Relaxed structures from a DFT study of Se on Si's site next to interstitial Ni in Si (Fd-3m)

They can include metastable forms and reference structures, such as a clean host or a free molecule. Learned potentials proposed many of the starting structures, and made any amorphous part.

A periodic cell (NiSeSi255), relaxed in HSE06:
257
Lattice="-10.8781 10.8781 10.8781 10.8781 -10.8781 10.8781 10.8781 10.8781 -10.8781" pbc="T T T"
Si 10.879 10.873 -10.869
Si 9.518 9.513 -9.512
Si 8.161 10.868 -8.146
Si 9.518 6.797 -6.797
Si 6.797 9.512 -6.792
Si 12.237 9.517 -6.796
Si 9.518 12.233 -6.79
Si 6.797 14.956 -6.79
Si 10.879 5.438 -5.439
Si 8.159 8.154 -5.436
Si 13.595 8.158 -5.434
Si 5.436 10.875 -5.436
Si 10.879 10.874 -5.435
Si 8.158 13.595 -5.433
Si 5.436 16.318 -5.434
Si 9.518 4.081 -4.08
Si 14.943 4.084 -4.074
Si 6.797 6.794 -4.082
Si 12.235 6.799 -4.077
Si 9.518 9.514 -4.077
Si 6.796 12.235 -4.076
Si 4.076 14.956 -4.077
Si 5.435 2.723 -2.717
Si 10.88 2.722 -2.723
Si 16.315 2.729 -2.723
Si 8.157 5.437 -2.723
Si 13.59 5.442 -2.71
Si 5.436 8.152 -2.725
Si 10.876 8.157 -2.716
Si 8.157 10.874 -2.72
Si 5.436 13.596 -2.718
Si 2.717 16.318 -2.718
Si 4.078 1.36 -1.359
Si 9.519 1.365 -1.364
Si 14.962 1.366 -1.357
Si 6.798 4.083 -1.361
Si 12.233 4.079 -1.355
Si 4.078 6.796 -1.36
Si 9.516 6.792 -1.363
Si 6.796 9.51 -1.367
Si 4.074 12.233 -1.364
Si 20.393 1.349 -1.347
Si 1.369 4.082 -1.347
Si 17.586 4.001 -1.219
Si 5.438 0 -0.001
Si 10.881 0.007 -0.008
Si 16.321 0.002 -0.001
Si 2.724 2.717 0.01
Si 8.159 2.725 -0.006
Si 13.598 2.723 0.001
Si 19.054 2.699 0.036
Si 0.019 5.42 0.036
Si 5.438 5.438 0.002
Si 10.875 5.439 0.003
Si 16.289 5.461 0.042
Si 8.156 8.149 -0.008
Si 2.716 8.154 -0.001
Si 5.434 10.867 -0.011
Si 2.711 13.594 -0.008
Si 9.52 9.503 1.344
Si 6.808 12.218 1.335
Si 4.072 14.955 1.344
Si 4.077 -1.358 1.359
Si 14.96 -1.358 1.358
Si 17.675 1.349 1.375
Si 1.359 1.359 1.366
Si 6.8 1.366 1.35
Si 12.238 1.362 1.36
Si -1.356 4.075 1.383
Si 4.083 4.078 1.366
Si 9.516 4.08 1.362
Si 14.944 4.077 1.379
Si 1.37 6.799 1.375
Si 6.797 6.798 1.361
Si 12.238 6.797 1.361
Si -1.359 9.531 1.379
Si 4.076 9.515 1.358
Si 1.357 12.236 1.36
Si -1.361 14.958 1.362
Si 1.353 17.675 1.35
Si 5.433 -2.715 2.724
Si 16.316 -2.719 2.721
Si 2.72 -0.001 2.724
Si 8.162 0.009 2.703
Si 13.6 0.003 2.718
Si 0.005 2.714 2.735
Si 5.443 2.717 2.722
Si 10.877 2.72 2.72
Si 16.318 2.72 2.726
Si -2.721 5.44 2.733
Si 2.728 5.436 2.732
Si 8.157 5.439 2.721
Si 13.587 5.44 2.734
Si -0.001 8.157 2.726
Si 5.438 8.159 2.721
Si 10.879 8.158 2.718
Si -2.722 10.888 2.734
Si 2.716 10.875 2.718
Si 8.162 10.857 2.696
Si -0.002 13.598 2.72
Si 5.427 13.565 2.674
Si -2.721 16.317 2.721
Si 2.709 16.313 2.703
Si 0.002 19.032 2.722
Si 9.545 -4.009 4.05
Si 12.24 -1.362 4.074
Si 6.791 -1.337 4.065
Si 4.08 1.359 4.082
Si 9.516 1.359 4.076
Si 14.957 1.359 4.082
Si 1.364 4.079 4.088
Si 6.8 4.078 4.081
Si 12.23 4.079 4.087
Si -1.36 6.8 4.088
Si 4.084 6.799 4.086
Si 9.519 6.8 4.079
Si 14.951 6.8 4.089
Si -4.081 9.524 4.089
Si 1.359 9.518 4.082
Si 6.8 9.52 4.076
Si -1.361 12.245 4.087
Si 4.081 12.235 4.075
Si 9.515 12.219 4.054
Si 6.728 14.929 4.05
Si 1.359 14.958 4.076
Si 4.055 17.684 4.065
Si 8.178 -2.672 5.404
Si 13.59 -2.726 5.438
Si 5.439 0.001 5.444
Si 10.876 -0.004 5.433
Si 2.723 2.718 5.443
Si 8.159 2.718 5.439
Si 13.595 2.718 5.441
Si 0.001 5.439 5.445
Si 5.443 5.438 5.442
Si 10.874 5.441 5.443
Si -2.721 8.16 5.444
Si 2.722 8.16 5.442
Si 8.159 8.161 5.437
Si 13.592 8.161 5.444
Si -5.443 10.883 5.444
Si 0 10.88 5.441
Si 5.445 10.885 5.438
Si 10.871 10.881 5.436
Si -2.722 13.601 5.443
Si 2.722 13.598 5.433
Si 8.146 13.559 5.394
Si 5.391 16.297 5.404
Si 6.733 -4.015 6.641
Si 14.953 -6.797 6.798
Si 12.222 -4.08 6.799
Si 4.094 -1.376 6.801
Si 14.953 -1.366 6.796
Si 9.512 -1.347 6.805
Si 1.367 1.352 6.8
Si 6.798 1.362 6.801
Si 12.234 1.355 6.796
Si -1.357 4.076 6.802
Si 4.082 4.079 6.801
Si 9.516 4.079 6.798
Si -4.079 6.798 6.802
Si 1.361 6.801 6.802
Si 6.803 6.799 6.797
Si 12.234 6.801 6.803
Si -6.799 9.518 6.802
Si -1.36 9.521 6.802
Si 4.085 9.522 6.796
Si 9.516 9.522 6.798
Si -4.082 12.241 6.803
Si 1.363 12.24 6.796
Si 6.799 12.253 6.799
Si 10.898 -8.18 8.194
Se 8.166 -5.447 8.234
Si 13.592 -5.436 8.157
Si 5.461 -2.743 8.159
Si 10.867 -2.718 8.155
Si 2.728 -0.01 8.159
Si 8.155 0.007 8.168
Si 13.592 -0.006 8.155
Si 0.006 2.713 8.157
Si 5.44 2.72 8.162
Si 10.874 2.717 8.155
Si -2.718 5.437 8.159
Si 2.722 5.439 8.158
Si 8.159 5.439 8.155
Si -5.44 8.158 8.16
Si 0 8.161 8.16
Si 5.444 8.16 8.154
Si 10.873 8.162 8.161
Si -8.159 10.877 8.16
Si -2.721 10.88 8.161
Si 2.725 10.882 8.155
Si 8.154 10.882 8.157
Si 4.08 -4.078 9.521
Si 1.361 -1.361 9.518
Si 6.796 -1.361 9.521
Si 12.23 -1.366 9.521
Si -1.357 1.355 9.514
Si 4.08 1.357 9.518
Si 9.517 1.363 9.523
Si -4.08 4.079 9.518
Si 1.363 4.076 9.514
Si 6.804 4.08 9.515
Si 12.232 4.077 9.514
Si -6.798 6.798 9.52
Si -1.36 6.799 9.518
Si 4.087 6.8 9.512
Si 9.514 6.799 9.517
Si -9.52 9.519 9.519
Si -4.08 9.517 9.52
Si 1.364 9.523 9.514
Si 6.8 9.519 9.518
Si 9.596 -3.989 9.659
Si 2.72 -2.719 10.881
Si 8.135 -2.692 10.92
Si 0.002 -0.002 10.876
Si 5.437 -0.001 10.881
Si 10.873 -0.002 10.88
Si -2.715 2.717 10.87
Si 2.721 2.716 10.876
Si 8.157 2.721 10.881
Si -5.435 5.441 10.881
Si 0.001 5.433 10.87
Si 5.448 5.441 10.87
Si 10.871 5.437 10.873
Si -8.16 8.159 10.877
Si -2.723 8.154 10.881
Si 2.729 8.163 10.867
Si 8.158 8.159 10.88
Si 4.077 -1.358 12.242
Si 1.357 1.362 12.238
Si 6.799 1.358 12.239
Si -1.359 4.078 12.232
Si 4.093 4.076 12.222
Si 1.378 6.789 12.213
Si 6.798 6.799 12.239
Si -1.358 9.525 12.222
Si 6.79 -4.072 12.264
Si -4.083 6.802 12.253
Si 5.43 -2.711 13.615
Si 2.716 0.003 13.6
Si -0.004 2.722 13.596
Si 5.439 2.718 13.596
Si -2.716 5.435 13.588
Si 2.739 5.435 13.575
Si 0.031 8.169 13.552
Si 1.378 4.082 14.932
Si 1.357 -1.358 14.96
Si 4.076 1.362 14.96
Si 6.797 4.078 14.957
Si 4.076 6.796 14.954
Ni -2.341 5.06 15.947
Si 2.715 2.726 16.314
Si 5.436 5.438 16.315
Si 0.038 5.45 16.272
Si -1.213 3.931 17.547
Si 1.359 1.36 17.672

A periodic cell (NiSeSi255, charge +2), relaxed in DD-r2SCAN (8.5% exact exchange):
257
Lattice="-10.8755 10.8755 10.8755 10.8755 -10.8755 10.8755 10.8755 10.8755 -10.8755" pbc="T T T"
Ni 11.373 10.219 -8.654
Si 9.405 6.687 -6.687
Si 13.622 8.111 -5.425
Si 8.136 8.197 -5.418
Si 4.075 4.077 -4.076
Si 14.955 4.076 -4.077
Si 6.792 6.786 -4.073
Si 12.232 6.795 -4.058
Si 9.518 9.519 -4.051
Si 6.795 12.237 -4.077
Si 4.08 14.951 -4.081
Si 10.88 2.713 -2.713
Si 16.315 2.717 -2.717
Si 2.72 5.44 -2.719
Si 8.158 5.437 -2.713
Si 13.6 5.43 -2.711
Si 5.437 8.162 -2.719
Si 10.877 8.156 -2.702
Si 8.149 10.884 -2.708
Si 5.436 13.595 -2.717
Si 9.513 1.358 -1.356
Si 14.951 1.36 -1.361
Si 1.357 4.081 -1.359
Si 6.795 4.077 -1.356
Si 12.233 4.076 -1.355
Si 4.079 6.797 -1.36
Si 9.514 6.794 -1.351
Si 1.359 9.514 -1.361
Si 6.797 9.514 -1.355
Si 4.082 12.227 -1.364
Si 4.081 17.66 -1.362
Si 10.876 0 0.001
Si 16.306 0 0.001
Si 2.741 2.721 -0.022
Si 8.157 2.721 0.002
Si 13.594 2.717 0.002
Si 0.002 5.446 -0.002
Si 5.437 5.44 -0.002
Si 10.876 5.436 0.004
Si 2.72 8.159 -0.002
Si 8.155 8.156 0.004
Si 5.438 10.873 0.002
Si 2.721 13.58 -0.003
Si 20.255 -1.232 1.233
Si 4.095 14.932 1.345
Si 1.457 17.545 1.261
Si 9.518 -1.36 1.359
Si 14.944 -1.355 1.359
Si 1.355 1.417 1.364
Si 6.8 1.36 1.362
Si 12.232 1.36 1.359
Si 17.646 1.384 1.351
Si 4.078 4.081 1.361
Si 9.515 4.078 1.362
Si 14.946 4.085 1.356
Si 1.36 6.803 1.359
Si 6.796 6.796 1.361
Si 12.232 6.799 1.361
Si 4.08 9.514 1.359
Si 9.515 9.515 1.361
Si 1.363 12.222 1.356
Si 6.8 12.23 1.359
Si -1.359 14.926 1.36
Si 10.875 -2.718 2.72
Si 2.779 0.025 2.683
Si 8.161 0.001 2.717
Si 13.589 0.002 2.721
Si 18.99 0.039 2.746
Si 5.44 2.725 2.717
Si 10.875 2.718 2.718
Si 16.298 2.733 2.727
Si -0.009 2.761 2.728
Si 2.72 5.446 2.716
Si 8.156 5.439 2.719
Si 13.59 5.44 2.719
Si -2.727 5.452 2.725
Si -0.001 8.159 2.719
Si 5.439 8.157 2.719
Si 10.874 8.157 2.719
Si 2.722 10.87 2.721
Si 8.158 10.874 2.72
Si 0 13.573 2.718
Si 5.445 13.584 2.725
Si 2.751 16.271 2.743
Se 0.012 18.887 2.705
Si 9.516 -4.077 4.079
Si 14.945 -4.082 4.08
Si 6.803 -1.355 4.08
Si 12.233 -1.361 4.079
Si 17.645 -1.356 4.076
Si -1.359 1.384 4.077
Si 4.075 1.394 4.102
Si 9.518 1.359 4.078
Si 14.946 1.363 4.079
Si 1.359 4.104 4.088
Si 6.799 4.081 4.081
Si 12.234 4.077 4.075
Si -1.363 6.806 4.082
Si 4.081 6.8 4.078
Si 9.515 6.798 4.078
Si 1.361 9.514 4.079
Si 6.797 9.516 4.078
Si -1.361 12.223 4.08
Si 4.08 12.229 4.079
Si -4.09 14.938 4.091
Si 1.359 14.926 4.077
Si 1.486 -1.231 4.215
Si 10.875 -5.437 5.438
Si 16.307 -5.438 5.436
Si 8.158 -2.718 5.439
Si 13.59 -2.72 5.439
Si 5.434 0.002 5.432
Si 10.874 -0.002 5.436
Si 16.302 0.009 5.445
Si -2.727 2.731 5.446
Si 2.707 2.742 5.45
Si 8.155 2.716 5.434
Si 13.589 2.721 5.439
Si -5.441 5.442 5.439
Si 5.438 5.44 5.436
Si 10.873 5.433 5.431
Si -0.006 5.452 5.445
Si -2.723 8.161 5.442
Si 2.721 8.156 5.439
Si 8.155 8.158 5.436
Si 0.002 10.87 5.439
Si 5.441 10.873 5.441
Si -2.719 13.583 5.437
Si 2.725 13.583 5.446
Si -0.027 0.04 5.48
Si 0.028 16.284 5.463
Si 9.513 -6.795 6.795
Si 6.799 -4.076 6.797
Si 12.233 -4.08 6.798
Si 4.08 -1.352 6.8
Si 9.517 -1.359 6.797
Si 14.949 -1.362 6.797
Si 1.368 1.384 6.824
Si 6.796 1.361 6.795
Si 12.235 1.355 6.794
Si -1.36 4.086 6.8
Si 4.082 4.089 6.804
Si 9.517 4.074 6.791
Si -4.081 6.796 6.799
Si 1.361 6.804 6.801
Si 6.797 6.8 6.795
Si 12.239 6.789 6.783
Si -1.358 9.515 6.798
Si 4.08 9.517 6.799
Si 9.514 9.521 6.791
Si -4.08 12.229 6.798
Si 1.358 12.229 6.8
Si 6.799 12.236 6.798
Si -1.373 14.938 6.809
Si 10.869 2.709 8.149
Si 8.15 5.428 8.147
Si 13.594 5.435 8.15
Si 10.878 8.15 8.131
Si 10.877 -8.15 8.154
Si 8.158 -5.436 8.156
Si 5.437 -2.722 8.157
Si 10.875 -2.718 8.155
Si 2.717 0 8.163
Si 8.153 -0.003 8.153
Si 13.592 -0.002 8.156
Si -0.009 2.733 8.172
Si 5.435 2.717 8.155
Si -2.721 5.442 8.159
Si 2.717 5.442 8.16
Si -5.439 8.159 8.157
Si 0 8.159 8.159
Si 5.437 8.153 8.157
Si -2.714 10.875 8.154
Si 2.719 10.872 8.159
Si 8.162 10.877 8.16
Si -5.434 13.597 8.152
Si 9.492 -9.482 9.519
Si 6.79 -6.787 9.512
Si 4.075 -4.074 9.519
Si 9.516 -4.075 9.513
Si 1.36 -1.355 9.525
Si 6.795 -1.358 9.514
Si -1.361 1.363 9.524
Si 4.08 1.36 9.519
Si 9.515 1.353 9.514
Si -4.076 4.076 9.514
Si 1.362 4.085 9.523
Si 6.795 4.076 9.515
Si 12.249 4.056 9.499
Si -1.356 6.796 9.516
Si 4.075 6.801 9.519
Si 9.528 6.788 9.489
Si -4.068 9.511 9.511
Si 1.358 9.517 9.517
Si 6.794 9.524 9.514
Si -6.786 12.224 9.505
Si 10.851 5.396 10.843
Si 8.144 8.111 10.848
Si 8.144 -8.134 10.887
Si 5.434 -5.433 10.877
Si 2.717 -2.718 10.88
Si 8.155 -2.719 10.873
Si -0.003 0.002 10.881
Si 5.435 -0.003 10.875
Si 10.874 -0.006 10.872
Si -2.721 2.721 10.88
Si 2.717 2.717 10.876
Si 8.148 2.708 10.869
Si -5.431 5.435 10.876
Si 0 5.44 10.879
Si 5.429 5.43 10.87
Si -8.145 8.183 10.864
Si -2.712 8.155 10.874
Si 2.714 8.157 10.877
Si -5.419 10.877 10.863
Si 9.506 -6.771 12.235
Si 6.793 -4.072 12.233
Si 4.077 -1.358 12.237
Si 9.515 -1.362 12.233
Si 1.359 1.36 12.237
Si 6.794 1.353 12.236
Si -1.356 4.077 12.236
Si 4.074 4.076 12.236
Si -4.064 6.789 12.23
Si 1.358 6.799 12.237
Si 6.777 6.795 12.237
Si -6.758 9.507 12.227
Si 5.435 -2.717 13.594
Si 2.718 0 13.594
Si 8.155 -0.006 13.592
Si 0.001 2.718 13.595
Si 5.432 2.713 13.59
Si -2.712 5.433 13.597
Si 2.714 5.436 13.593
Si 8.131 5.408 13.566
Si -5.412 8.15 13.591
Si 5.421 8.156 13.593
Si 4.078 -4.079 14.95
Si -6.77 6.788 14.942
Si 6.794 -6.789 14.954
Si 1.359 -1.36 14.952
Si 6.796 -1.361 14.952
Si -1.359 1.359 14.952
Si 4.075 1.358 14.956
Si -4.073 4.074 14.953
Si 1.356 4.078 14.954
Si 2.72 -2.72 16.306
Si 0.001 0.001 16.309
Si 5.44 0 16.308
Si -2.716 2.716 16.314
Si 2.717 2.721 16.312
Si -5.428 5.428 16.319
Si 4.083 -1.365 17.662
Si 1.356 1.36 17.67
Si 2.731 0.001 19.013
Si 1.367 -1.369 20.352
Si 0.036 0.024 21.691

A periodic cell (NiSeSi255), relaxed in DD-r2SCAN (8.5% exact exchange):
257
Lattice="-10.8755 10.8755 10.8755 10.8755 -10.8755 10.8755 10.8755 10.8755 -10.8755" pbc="T T T"
Si 10.876 10.871 -10.866
Si 9.515 9.512 -9.51
Si 10.876 8.153 -8.155
Si 8.158 10.865 -8.143
Si 9.515 6.796 -6.796
Si 6.795 9.51 -6.79
Si 12.233 9.515 -6.794
Si 9.515 12.23 -6.788
Si 6.794 14.953 -6.788
Si 10.875 5.437 -5.438
Si 8.156 8.152 -5.435
Si 13.591 8.157 -5.433
Si 5.434 10.872 -5.435
Si 10.875 10.871 -5.434
Si 8.155 13.592 -5.432
Si 5.434 16.314 -5.432
Si 9.515 4.08 -4.079
Si 14.94 4.084 -4.073
Si 6.795 6.792 -4.081
Si 12.231 6.797 -4.076
Si 9.515 9.512 -4.077
Si 6.793 12.232 -4.075
Si 4.074 14.953 -4.076
Si 5.433 2.723 -2.717
Si 10.876 2.722 -2.723
Si 16.311 2.73 -2.723
Si 8.155 5.436 -2.722
Si 13.586 5.441 -2.71
Si 5.434 8.151 -2.724
Si 10.873 8.155 -2.716
Si 8.155 10.871 -2.72
Si 5.434 13.593 -2.718
Si 2.716 16.314 -2.717
Si 4.076 1.361 -1.359
Si 9.516 1.365 -1.364
Si 14.958 1.367 -1.357
Si 6.795 4.082 -1.361
Si 12.23 4.079 -1.354
Si 4.075 6.795 -1.36
Si 9.513 6.791 -1.363
Si 6.794 9.508 -1.366
Si 4.072 12.23 -1.364
Si 9.518 12.23 -1.364
Si 20.387 1.351 -1.347
Si 1.367 4.081 -1.347
Si 17.578 3.998 -1.213
Si 5.436 0.001 -0.001
Si 10.878 0.007 -0.008
Si 16.316 0.003 -0.001
Si 2.722 2.717 0.009
Si 8.157 2.725 -0.006
Si 13.594 2.723 0.001
Si 19.049 2.698 0.037
Si 0.02 5.42 0.037
Si 5.436 5.438 0.001
Si 10.872 5.438 0.003
Si 16.283 5.46 0.044
Si 8.153 8.147 -0.008
Si 2.715 8.152 -0.001
Si 5.432 10.865 -0.011
Si 2.71 13.591 -0.008
Si 6.798 1.366 1.35
Si 9.517 9.502 1.343
Si 6.805 12.216 1.335
Si 4.071 14.952 1.344
Si 1.351 17.671 1.35
Si 4.075 -1.358 1.358
Si 14.955 -1.357 1.358
Si 17.67 1.348 1.376
Si 1.358 1.359 1.365
Si 12.235 1.362 1.359
Si -1.356 4.074 1.384
Si 4.081 4.078 1.365
Si 9.513 4.079 1.361
Si 14.938 4.076 1.38
Si 1.37 6.798 1.376
Si 6.795 6.797 1.36
Si 12.235 6.796 1.361
Si -1.359 9.53 1.38
Si 4.075 9.513 1.358
Si 1.356 12.234 1.359
Si -1.362 14.955 1.361
Si 5.431 -2.714 2.723
Si 16.311 -2.718 2.72
Si 2.719 -0.001 2.723
Si 8.159 0.01 2.702
Si 13.595 0.002 2.717
Si 0.004 2.713 2.735
Si 5.441 2.717 2.721
Si 10.874 2.72 2.719
Si 16.313 2.719 2.726
Si -2.721 5.439 2.733
Si 2.728 5.435 2.732
Si 8.155 5.439 2.72
Si 13.582 5.44 2.734
Si -0.001 8.156 2.726
Si 5.436 8.158 2.72
Si 10.875 8.156 2.717
Si -2.722 10.886 2.734
Si 2.715 10.873 2.717
Si 8.159 10.855 2.695
Si -0.002 13.595 2.719
Si 5.428 13.565 2.674
Si -2.721 16.314 2.72
Si 2.708 16.309 2.702
Si 9.539 -4.009 4.052
Si 12.235 -1.362 4.073
Si 6.788 -1.335 4.063
Si 4.078 1.36 4.081
Si 9.513 1.359 4.075
Si 14.952 1.359 4.082
Si 1.363 4.078 4.087
Si 6.797 4.078 4.079
Si 12.226 4.078 4.086
Si -1.36 6.799 4.087
Si 4.083 6.798 4.085
Si 9.516 6.799 4.078
Si 14.946 6.798 4.088
Si -4.081 9.522 4.088
Si 1.359 9.516 4.082
Si 6.798 9.519 4.074
Si -1.361 12.242 4.086
Si 4.08 12.233 4.073
Si 9.513 12.215 4.051
Si 6.727 14.93 4.052
Si 1.358 14.955 4.075
Si 4.052 17.68 4.063
Si 8.173 -2.67 5.403
Si 13.584 -2.726 5.437
Si 5.437 0.002 5.443
Si 10.873 -0.004 5.431
Si 2.722 2.718 5.442
Si 8.156 2.718 5.437
Si 13.59 2.718 5.44
Si 0.001 5.438 5.443
Si 5.441 5.437 5.441
Si 10.87 5.44 5.442
Si -2.721 8.159 5.443
Si 2.721 8.159 5.44
Si 8.156 8.16 5.435
Si 13.588 8.16 5.443
Si -5.442 10.88 5.443
Si 0 10.878 5.44
Si 5.444 10.884 5.437
Si 10.868 10.879 5.434
Si -2.722 13.598 5.442
Si 2.721 13.596 5.431
Si 8.148 13.56 5.39
Si 5.388 16.296 5.403
Si 6.73 -4.013 6.636
Si 14.948 -6.795 6.796
Si 12.216 -4.081 6.795
Si 4.092 -1.375 6.8
Si 14.947 -1.366 6.794
Si 9.509 -1.346 6.803
Si 1.366 1.352 6.798
Si 6.796 1.362 6.799
Si 12.23 1.355 6.794
Si -1.358 4.075 6.8
Si 4.081 4.079 6.799
Si 9.513 4.078 6.796
Si -4.079 6.797 6.801
Si 1.361 6.8 6.8
Si 6.801 6.798 6.795
Si 12.23 6.8 6.801
Si -6.799 9.517 6.8
Si -1.36 9.519 6.8
Si 4.084 9.521 6.794
Si 9.512 9.52 6.796
Si -4.082 12.239 6.801
Si 1.362 12.238 6.794
Si 6.799 12.253 6.795
Si 10.891 -8.174 8.189
Se 8.161 -5.444 8.244
Si 13.587 -5.434 8.155
Si 5.46 -2.742 8.156
Si 10.863 -2.718 8.152
Si 2.727 -0.009 8.157
Si 8.152 0.007 8.166
Si 13.588 -0.006 8.152
Si 0.005 2.712 8.154
Si 5.438 2.72 8.16
Si 10.871 2.717 8.153
Si -2.719 5.436 8.157
Si 2.722 5.438 8.156
Si 8.157 5.438 8.153
Si -5.44 8.157 8.158
Si 0 8.159 8.158
Si 5.442 8.159 8.151
Si 10.87 8.16 8.158
Si -8.159 10.876 8.158
Si -2.721 10.877 8.159
Si 2.724 10.881 8.152
Si 8.152 10.881 8.155
Si 4.079 -4.077 9.519
Si 1.361 -1.361 9.516
Si 6.794 -1.361 9.519
Si 12.226 -1.365 9.518
Si 4.079 1.357 9.515
Si 9.514 1.363 9.521
Si -4.08 4.078 9.516
Si 1.363 4.075 9.511
Si 6.802 4.08 9.513
Si 12.228 4.077 9.511
Si -6.797 6.797 9.518
Si -1.361 6.797 9.516
Si 4.085 6.799 9.509
Si 9.511 6.798 9.514
Si -9.518 9.517 9.517
Si -4.08 9.515 9.518
Si 1.363 9.521 9.511
Si 6.798 9.518 9.515
Si 9.595 -3.986 9.661
Si 2.719 -2.718 10.878
Si 8.133 -2.69 10.919
Si 0.001 -0.003 10.872
Si 5.435 -0.001 10.878
Si 10.87 -0.001 10.877
Si -2.715 2.717 10.866
Si 2.72 2.716 10.872
Si 8.155 2.721 10.879
Si -5.434 5.441 10.878
Si 0.001 5.432 10.866
Si 5.446 5.44 10.867
Si 10.868 5.437 10.87
Si -8.159 8.157 10.874
Si -2.723 8.152 10.878
Si 2.728 8.161 10.864
Si 8.155 8.158 10.877
Si 4.075 -1.358 12.239
Si 1.357 1.36 12.233
Si 6.797 1.359 12.236
Si -1.358 4.076 12.227
Si 4.092 4.076 12.219
Si 1.377 6.788 12.21
Si 6.796 6.798 12.236
Si -1.359 9.522 12.219
Si 6.788 -4.071 12.262
Si -4.082 6.8 12.251
Si 0.028 8.165 13.55
Si 5.428 -2.71 13.612
Si 2.715 0.003 13.596
Si -0.002 2.72 13.59
Si 5.437 2.718 13.593
Si -2.714 5.432 13.585
Si 2.738 5.434 13.57
Si 1.378 4.08 14.927
Si 4.074 6.795 14.95
Si 1.356 -1.358 14.956
Si 4.075 1.362 14.956
Si 6.794 4.077 14.953
Ni -2.338 5.056 15.936
Si 2.714 2.725 16.31
Si 0.034 5.446 16.266
Si 5.434 5.437 16.311
Si -1.218 3.936 17.541
Si 1.357 1.361 17.668
